{"formula": "bare Mo(110)", "case": "surface Mo atom (bonded to 10 Mo, and to Cl of the adsorbate; 0.1 Å above the adsorbate-free surface's top heavy atom; one of 2 alike) beside intact adsorbed Si(nPr)Cl3, coverage 0.89 per nm²", "xc": "r2SCAN+rVV10", "remark": "at best metastable, as a reacted form is lower", "shortest Mo–Mo bond length [Å]": 2.70, "max. Mo-Mo bond distance [Å]": 3.16, "substrate–adsorbate bond distance d(Mo–Cl) [Å]": 2.73}
{"formula": "slab model of the orthorhombic Pca21 Hf0.5Zr0.5O2 (010) surface (free-standing, 2 cation layers)", "case": "Ps along c, interleaved Hf and Zr atomic layers, nothing adsorbed", "xc": "PBEsol on r2SCAN+rVV10 geometries", "remark": "not checked against measurements", "bulk energy of the parent phase with respect to monoclinic P21/c bulk [meV per cation]": 55.2}